crystal	case	method	remark	result
CH3CH2CH2CH2* on Ir(100)	-	r2SCAN+rVV10//rev-vdW-DF2	the same calculation in rev-vdW-DF2 missed its lab check	formation energy (against CH4(g) and H2(g)) 1.74 eV
atomic Mo adsorbed on Si-terminated Mo3Si(110) precovered with 5.9 Si per nm²	1.35 nm² cell	r2SCAN+rVV10//rev-vdW-DF2	the same calculation in rev-vdW-DF2 missed its lab check on clean surfaces; the surface itself rearranges	formation energy (against Mo(s)) 0.53 eV; change in adsorption energy from the clean surface (positive if weaker) -0.73 eV
Hf on Si's site near the interface of monoclinic HfO2(001) on amorphous SiO2	0.9 Å into the amorphous SiO2 from interface 2, at a site bonded to 4 O, Fermi level at the VBM of monoclinic HfO2, against hcp Hf and Si	DFT (r2SCAN)	one site in one model; not checked against measurements	formation energy (charge 0) -1.69 eV; formation energy (charge -1) 3.06 eV
CH3CCHC on Al/Cu-terminated θ-CuAl2(101)	-	optB88-vdW//rev-vdW-DF2	the same calculation in rev-vdW-DF2 missed its lab check	formation energy (against CH4(g) and H2(g)) 4.49 eV
adsorbed atomic C on Si-terminated, (112)-oriented tetragonal WSi2 predosed with F to a coverage of 4.8 × 10¹⁴ atoms/cm²	1.24 nm² cell	r2SCAN+rVV10//rev-vdW-DF2	the same calculation in rev-vdW-DF2 missed its lab check on clean surfaces; the surface itself rearranges	formation energy (against CH4(g) and H2(g)) 2.50 eV; change in adsorption energy from the clean surface (positive if weaker) 0.14 eV
atomic N adsorbed on Rh(111) precovered with 1.9 (Cp) per nm²	1.57 nm² cell	RPBE//rev-vdW-DF2	the same calculation in rev-vdW-DF2 missed its lab check on clean surfaces	formation energy (against NH3(g) and H2(g)) 0.79 eV
Al(CH3CH(CH2)CH3)(EtCp) adsorbed on Al-terminated Ni2Al3(10-11)	-	rev-vdW-DF2	this method missed its lab check; an adsorbate's ring lies on the surface, and has nearly left its metal	formation energy (against Al(s), CH4(g) and H2(g)) 7.89 eV
N on O's site near the interface of Al2O3 on GaN(0001)	1.1 Å into the amorphous Al2O3 from interface 2, the N face, (000-1), of GaN against Al2O3, at a site bonded to 3 Al, Fermi level at the VBM of GaN, against N2 molecules and O2 molecules	DFT (r2SCAN)	one site in one model; not checked against measurements	formation energy (charge +1) 4.86 eV; formation energy (charge 0) 4.73 eV; formation energy (charge -1) 6.14 eV